Simulation summary

| crystal | theory | EWF [eV] |
|---|---|---|
| MoC/HfO2 (2.9 nm)/SiO2 (0.4 nm) with 1 Al in the cap plane and 2 Pt in the contact plane | PBEsol interface line-up with HSE06 oxide band edges | 4.58 |